First-principles data

Mg$_{3}$Cd$_{3}$S$_{4}$Se$_{2}$ in P3m1, No. 156 by DFT-r2SCAN (remark: without LO-TO splitting) => highest Γ-point phonon frequency 383 cm^-1
Au$_{4}$Nb in I4/m, No. 87 by HSEsol (remark: without LO-TO splitting) => highest Γ-point phonon frequency 172 cm^-1
Ga2AlBP4 in P3m1 by DFT-PBEsol (remark: without LO-TO splitting) => highest Γ-point phonon frequency 688 cm^-1
Sb2S2Se in R-3m, at 1 GPa by r2SCAN+D3(BJ) (remark: without LO-TO splitting) => highest Γ-point phonon frequency 289 cm^-1
WGe$_{2}$ (tungsten digermanide) in I4/mmm, No. 139, +0.75% [100] uniaxial strain by DFT-r2SCAN (remark: without LO-TO splitting) => highest Γ-point phonon frequency 272 cm^-1
GeNb$_{3}$C$_{3}$Sn in Pmm2, No. 25, (001)-plane biaxial strain: +1.5% by r2SCAN+rVV10 (remark: without LO-TO splitting) => highest Γ-point phonon frequency 649 cm^-1
B2 rhodium aluminide in Pm$\bar{3}$m, No. 221, (111)-plane biaxial strain: -2% by DFT-PBEsol (remark: without LO-TO splitting) => highest Γ-point phonon frequency 322 cm^-1
PtBa$_{4}$P in P2/m, No. 10, (010)-plane biaxial strain: +1% by DFT-PBEsol (remark: without LO-TO splitting) => highest Γ-point phonon frequency 208 cm^-1
Rb$_{3}$TeO$_{3}$F$_{3}$ in R3, No. 146 by r2SCAN+D4 (remark: without LO-TO splitting) => highest Γ-point phonon frequency 781 cm^-1
Ru (ruthenium) in R$\bar{3}$m, No. 166 by DFT-r2SCAN (remark: without LO-TO splitting) => highest Γ-point phonon frequency 267 cm^-1
CaBi2ZrO6 in R3, at 3 GPa by r2SCAN+D3(BJ) (remark: without LO-TO splitting) => highest Γ-point phonon frequency 666 cm^-1
Be$_{4}$Se$_{3}$O in P$\bar{4}$3m, No. 215, -1% [110] uniaxial strain by DFT (LDA) (remark: without LO-TO splitting) => highest Γ-point phonon frequency 663 cm^-1
MgRu$_{2}$V in Fm$\bar{3}$m, No. 225, at a pressure of 10 GPa by HISS+SOC (remark: without LO-TO splitting) => highest Γ-point phonon frequency 400 cm^-1
AgAu2PSe4 in I222, at 1.5 GPa by DFT-PBEsol (remark: without LO-TO splitting) => highest Γ-point phonon frequency 401 cm^-1
AlCoIrHf in F$\bar{4}$3m, No. 216 by DFT-r2SCAN (remark: without LO-TO splitting) => highest Γ-point phonon frequency 282 cm^-1
Cu$_{5}$Mg in Cmmm, No. 65, with the lattice vectors of MgNi$_{5}$ by DFT-PBEsol (remark: without LO-TO splitting) => highest Γ-point phonon frequency 368 cm^-1